First-principles data

formula, symmetry, system, functional, remark, result
CsGdS2, R-3m, "Ba substituting for Cs, 1 in 7", r2SCAN, doubtful, cell spin magnetic moment 49.78 Bohr magnetons; maximum site-projected spin moment 6.793 Bohr magnetons
RbTlI2, "R-3m, rhombohedral", "Cd replacing Tl (CdTl), 1 in 7", r²SCAN+rVV10, -, cell spin magnetic moment 1 Bohr magnetons; maximum site-projected spin moment 0.529 Bohr magnetons
SiO2, "P2_12_12_1, orthorhombic", "Mg replacing Si (MgSi) (site 2 of 2), 1 in 16", PBEsol, -, cell spin magnetic moment 2 Bohr magnetons; maximum site-projected spin moment 0.307 Bohr magnetons
Ag2NiO2, "R-3m, rhombohedral", "N replacing O (NO), 12.5% N", HSE06, doubtful, cell spin magnetic moment 2.375 Bohr magnetons
chalcopyrite CuAlSe2, "I-42d, tetragonal", "C replacing Se (CSe), 12.5% C", r2SCAN, -, cell spin magnetic moment 0.062 Bohr magnetons; maximum site-projected spin moment 0.035 Bohr magnetons
L12 Ni3Fe, Pm-3m, "In substituting for Ni, 1 in 24", PBEsol, doubtful, cell spin magnetic moment 36.47 Bohr magnetons
Zr3WN6, "Cmc2_1, orthorhombic", "neutral Zr vacancy defect (VZr) (site 1 of 2), 40-atom cell", PBEsol, doubtful, cell spin magnetic moment 0.329 Bohr magnetons; maximum site-projected spin moment 0.077 Bohr magnetons
ordered Sr0.75Ca0.25F2, "I4/mmm, tetragonal", "neutral interstitial F (F_i), 48-atom cell", PBEsol, -, cell spin magnetic moment 1 Bohr magnetons; maximum site-projected spin moment 0.390 Bohr magnetons
ZnGa2SnN4, "Pmm2, orthorhombic", "neutral Ga vacancy defect (VGa), 32-atom cell", r2SCAN, -, cell spin magnetic moment 2.909 Bohr magnetons; maximum site-projected spin moment 0.715 Bohr magnetons
Ca3CoRhO6, "R-3c, rhombohedral", "neutral Co vacancy defect (VCo), 44-atom cell", r2SCAN, -, cell spin magnetic moment 15 Bohr magnetons; maximum site-projected spin moment 2.940 Bohr magnetons
AgInGeS4, "I-4, tetragonal", "P replacing S (PS), 1 in 20", r²SCAN+D3(BJ)-ATM, -, cell spin magnetic moment 1 Bohr magnetons; maximum site-projected spin moment 0.420 Bohr magnetons
La6Al2NO, "Fm-3m, cubic", "Fe replacing Al (FeAl), 1 in 8", HSE06, doubtful, cell spin magnetic moment 3.987 Bohr magnetons
SrVO3, "P2_1/m, monoclinic", "Nb replacing vanadium (Nb_V), 1 in 6", r2SCAN, -, cell spin magnetic moment 6 Bohr magnetons; maximum site-projected spin moment 1.022 Bohr magnetons
Ga8Se5S3, P3m1, "Si substituting for Ga (site 3 of 8), 12.5% Si", LDA, doubtful, cell spin magnetic moment 0.225 Bohr magnetons; maximum site-projected spin moment 0.084 Bohr magnetons
Ca4PdO6, "R-3c, rhombohedral", "N replacing O (NO), 1 in 24", r²SCAN+D3(BJ)-ATM, -, cell spin magnetic moment 1 Bohr magnetons; maximum site-projected spin moment 0.663 Bohr magnetons
quadruple perovskite YMn3Al4O12, -, "Ni replacing Mn (NiMn), 1 in 6", r2SCAN, not the ground state, cell spin magnetic moment 21 Bohr magnetons; maximum site-projected spin moment 3.766 Bohr magnetons
Mg2MnSe3, "Cm, monoclinic", "neutral Mn vacancy defect (VMn), 30-atom cell", r2SCAN, not the ground state, cell spin magnetic moment 18 Bohr magnetons; maximum site-projected spin moment 4.352 Bohr magnetons
CrPd14Ag, "P4/mmm, tetragonal", "In replacing Pd (InPd) (site 1 of 5), 1 in 28", r2SCAN, doubtful, cell spin magnetic moment 3.12 Bohr magnetons
Ag3Mn3VSe8, "R-3m, rhombohedral", "neutral Se vacancy defect (Va_Se) (6-fold site), 30-atom cell", HSEsol, -, cell spin magnetic moment 28 Bohr magnetons; maximum site-projected spin moment 4.351 Bohr magnetons
ordered In0.375Al0.625N, "Cm, monoclinic", "Mg replacing Al (MgAl) (site 4 of 5), 1 in 10", HSE06, doubtful, cell spin magnetic moment 1 Bohr magnetons
RbKAuP, "Amm2, orthorhombic", "Ge replacing P (GeP) (6-fold site), 1 in 8", r2SCAN, -, cell spin magnetic moment 1 Bohr magnetons; maximum site-projected spin moment 0.233 Bohr magnetons
MgSc2GeO6, "R3, rhombohedral", "Sb replacing Ge (SbGe), 25% Sb", r²SCAN+rVV10, -, cell spin magnetic moment 1 Bohr magnetons; maximum site-projected spin moment 0.268 Bohr magnetons
Be3CdZn3S7, "R3m, rhombohedral", "neutral Li in an interstitial position (Li_i), 42-atom cell", BEEF-vdW, doubtful, cell spin magnetic moment 0.115 Bohr magnetons; maximum site-projected spin moment 0.017 Bohr magnetons
2H-CuAlO2, -, "Pd replacing Cu (PdCu), 1 in 8", r²SCAN+rVV10, -, cell spin magnetic moment 1 Bohr magnetons; maximum site-projected spin moment 0.345 Bohr magnetons
ordered Mg0.5Cd0.5Te, "Pmc2_1, orthorhombic", "Bi replacing Mg (BiMg), 1 in 8", r²SCAN+D4, -, cell spin magnetic moment 1 Bohr magnetons; maximum site-projected spin moment 0.430 Bohr magnetons
wolframite-type GaTaO4, -, "Pt replacing Ga (PtGa), 12.5% Pt", AK13, -, cell spin magnetic moment 0.999 Bohr magnetons; maximum site-projected spin moment 0.597 Bohr magnetons
BaInCrF6, "P3m1, trigonal", "Zn replacing In (ZnIn), 1 in 6", PBEsol, -, cell spin magnetic moment 19 Bohr magnetons; maximum site-projected spin moment 2.488 Bohr magnetons
fluorite PuO2, -, "Cl replacing O (ClO), 1 in 16", PBEsol+U, -, cell spin magnetic moment 33 Bohr magnetons; maximum site-projected spin moment 4.523 Bohr magnetons
InGa5AlAs7, "R3m, rhombohedral", "neutral As vacancy defect (VAs) (site 4 of 7), 42-atom cell", GAM, doubtful, cell spin magnetic moment 0.104 Bohr magnetons; maximum site-projected spin moment 0.015 Bohr magnetons
WCl3Br, "Immm, orthorhombic", "neutral interstitial Br (Br_i), 30-atom cell", rev-vdW-DF2, "doubtful: the moment doesn't fit the electron count, so bands are partly filled on this k-mesh", cell spin magnetic moment 0.547 Bohr magnetons; maximum site-projected spin moment 0.143 Bohr magnetons
chalcopyrite CdSiAs2, I-42d, "Y substituting for Cd, 1 in 8", HSE06, doubtful, cell spin magnetic moment 0.498 Bohr magnetons; maximum site-projected spin moment 0.054 Bohr magnetons
TaMoSe3Te, -, "Cr replacing Mo (CrMo) (next to 3 Se and 3 Te) in a sheet, 1 in 6", PBEsol, doubtful, cell spin magnetic moment 0.171 Bohr magnetons; maximum site-projected spin moment 0.551 Bohr magnetons